| crystal | case | functional | remark | result |
|---|---|---|---|---|
| an O vacancy with added S near the interface of orthorhombic Hf0.5Zr0.5O2(100) on amorphous SiO2 | 0.3 Å into the orthorhombic Hf0.5Zr0.5O2 from interface 1 | TASK | one site in one model; the defect moves or rebonds away from this site; includes a wider rearrangement of the stack; its depth differs with its charge; the same calculation in HSE06 missed its lab check | (+4/+2) charge transition level above the VBM of orthorhombic Hf₀.₅Zr₀.₅O₂ 1.78 eV |
| interstitial O near the interface of orthorhombic Hf0.5Zr0.5O2(100) on amorphous Al2O3 | 4.7 Å into the orthorhombic Hf0.5Zr0.5O2 from interface 2, bonded to 1 Hf + 2 Zr at charge 0, bonded to 2 Hf + 2 Zr at charge -2 | DFT-HSE06 | one site in one model; the defect moves or rebonds away from this site; its depth differs with its charge; this method missed its lab check | (0/-2) charge transition level above the VBM of orthorhombic Hf₀.₅Zr₀.₅O₂ 2.31 eV; thermodynamic (0/-2) charge-state transition level below the CB minimum of orthorhombic-phase Hf₀.₅Zr₀.₅O₂ 3.26 eV; defect level (0/-2) above E_V of a-Al₂O₃ 2.10 eV; conduction band minimum of amorphous Al₂O₃ minus the (0/-2) charge transition level 3.34 eV |